BiNi2SbO6 [R3]; r2SCAN+U; rigidity modulus 66.1 GPa; elastic modulus 174 GPa; Poisson ratio 0.32; volumetric mass density 7.58 g/cm^3; incompressibility K 155 GPa; universal elastic anisotropy index 0.17
C14H11NO [P21]; r2SCAN+rVV10; rigidity modulus 3.5 GPa; elastic modulus 9.5 GPa; Poisson ratio 0.37; volumetric mass density 1.32 g/cm^3; incompressibility K 10.5 GPa; universal elastic anisotropy index 7.0
disodium tetrafluoroberyllate (Na2BeF4) [P2_1/c]; r2SCAN; rigidity modulus 19.2 GPa; elastic modulus 49.9 GPa; Poisson ratio 0.30; volumetric mass density 2.57 g/cm^3; incompressibility K 41.5 GPa; universal elastic anisotropy index 0.45 [observed: density = 2.477 g/cm³ (γ', monoclinic, 293 K, pycnometry)]
FeSiB [C2/m]; r2SCAN; rigidity modulus 156 GPa; elastic modulus 376 GPa; Poisson ratio 0.21; volumetric mass density 5.25 g/cm^3; incompressibility K 210 GPa; universal elastic anisotropy index 0.66
C6H5N3 [P2_1/m]; r2SCAN+rVV10; rigidity modulus 5.4 GPa; elastic modulus 14.6 GPa; Poisson ratio 0.34; volumetric mass density 1.46 g/cm^3; incompressibility K 12.9 GPa; universal elastic anisotropy index 5.6
Ba2SrSbN [P4/mmm]; r2SCAN+rVV10; rigidity modulus 32.9 GPa; elastic modulus 79.5 GPa; Poisson ratio 0.21; volumetric mass density 5.30 g/cm^3; incompressibility K 45.2 GPa; universal elastic anisotropy index 0.18
MnCr2SbO8 [Cmmm]; r2SCAN+U; rigidity modulus 118 GPa; elastic modulus 303 GPa; Poisson ratio 0.28; volumetric mass density 5.62 g/cm^3; incompressibility K 228 GPa; universal elastic anisotropy index 1.8
Hf4Rh7Si6 [Im-3m]; r2SCAN; rigidity modulus 105 GPa; elastic modulus 270 GPa; Poisson ratio 0.28; volumetric mass density 10.4 g/cm^3; incompressibility K 208 GPa; universal elastic anisotropy index 0.18
MgZr3C2 [P63/mmc]; r2SCAN; rigidity modulus 44.1 GPa; elastic modulus 117 GPa; Poisson ratio 0.33; volumetric mass density 5.18 g/cm^3; incompressibility K 111 GPa; universal elastic anisotropy index 5.3
SrHgO2 [R-3m]; r2SCAN; rigidity modulus 13.8 GPa; elastic modulus 38.5 GPa; Poisson ratio 0.40; volumetric mass density 6.58 g/cm^3; incompressibility K 56.5 GPa; universal elastic anisotropy index 9.9
CoP2O7 [P-1]; r2SCAN+U; rigidity modulus 25.3 GPa; elastic modulus 58.3 GPa; Poisson ratio 0.15; volumetric mass density 2.93 g/cm^3; incompressibility K 24.2 GPa; universal elastic anisotropy index 2.8
YbPtZn [Pnma]; r2SCAN; rigidity modulus 32.2 GPa; elastic modulus 87.3 GPa; Poisson ratio 0.36; volumetric mass density 12.6 g/cm^3; incompressibility K 100 GPa; universal elastic anisotropy index 0.83
BaSrAuGe2Si [Fmmm]; r2SCAN; rigidity modulus 41.9 GPa; elastic modulus 102 GPa; Poisson ratio 0.21; volumetric mass density 6.35 g/cm^3; incompressibility K 57.8 GPa; universal elastic anisotropy index 0.42
Mg3HfPd4 [I4/mmm]; r2SCAN; rigidity modulus 34.3 GPa; elastic modulus 93.5 GPa; Poisson ratio 0.36; volumetric mass density 8.54 g/cm^3; incompressibility K 114 GPa; universal elastic anisotropy index 1.9
C12H11IN2S [Cc]; r2SCAN+rVV10; rigidity modulus 4.4 GPa; elastic modulus 11.7 GPa; Poisson ratio 0.33; volumetric mass density 1.88 g/cm^3; incompressibility K 11.3 GPa; universal elastic anisotropy index 5.1
C30H20Cu4N2O16 [P-1]; r2SCAN+rVV10; rigidity modulus 14.2 GPa; elastic modulus 37.3 GPa; Poisson ratio 0.31; volumetric mass density 2.07 g/cm^3; incompressibility K 26.8 GPa; universal elastic anisotropy index 8.5